DFT-PBEsol run on LiI, slab cut parallel to the (001) plane, around 15 angstroms thick, outermost lithium swapped out for copper finished: electron affinity (EA) = 4.4 eV
MACE-MPA-0 (machine-learned potential) run on Ta₅NbN₆ in P6̄2m finished: E_form = -1.0 eV atom⁻¹
DFT-PBEsol run on γ-TiCu, (001) surface plane, thickness t = 5.8 Å finished: electronic density of states near the Fermi level (within about 0.2 eV) = 2.245 states/eV per atom
DFT-PBE run on In₃AlGa₂N₆ in P31m, (101̄0) surface plane, thickness t = 10.1 Å finished: average nearest-neighbour interatomic distance = 1.968 Å, film thickness (nucleus to nucleus) = 8.863 Å, minimum atomic pair distance r_min = 1.871 Å
DFT-PBEsol run on Ga₂AsN in Cm, (010) surface plane, thickness t = 5.3 Å finished: E_vac − E_VBM = 5.4 eV
PBE+D3(BJ) run on BaSn3 in P63/mmc, (0001) surface, 8.1 Å film finished: specific surface energy = 0.6 J/m²
DFT-r2SCAN run on TaNbO₅ in Pm, F-on-O substitution (next to 2 Ta), substituted fraction x = 1/20 finished: substitutional energy = -0.6 eV
DFT-PBEsol run on TaWMo in Fmm2, (100) surface plane, thickness t = 6.4 Å finished: specific surface energy = 3.9 J/m²
HSE06@PBE run on CdHgZnTe₃ in Cm, (010) surface plane, thickness t = 6.9 Å finished: E_vac − E_VBM = 5.6 eV
DFT-PBE run on MgC₂ in I4/mmm, (001) surface plane, thickness t = 8.4 Å finished: E_vac − E_VBM = 7.0 eV
SevenNet-0 (machine-learned potential) run on Co6PdPtSi8 in R3 finished: V/N = 12 A^3/atom
PBE+D3(BJ) run on Ga2SeS in P-3m1, sheet, 4 layers finished: cleavage energy E_cl = 0.3 J/m²
DFT-PBEsol run on Na₄SiGeO₆ in Cm (remark: doubtful: it includes the strain energy of another functional's geometry) finished: E_form = -2.1 eV atom⁻¹
DFT-PBEsol run on Ag5Cl3Br2 in Immm finished: a = 3.922 Å, unit-cell parameter b = 5.552 Å, unit cell dimension c = 19.51 Å, volumetric mass density = 6.298 g/cm^3, average nearest-neighbour interatomic distance = 2.731 Å, minimum atomic pair distance r_min = 2.708 Å
DFT (LDA) run on GaAlPSb in R3m, (112̄0) surface plane, thickness t = 4.2 Å finished: E_vac − E_VBM = 5.4 eV
DFT-PBE run on CoSe in P63/mmc, (10-10) surface, 6.2 Å film finished: WF = 4.8 eV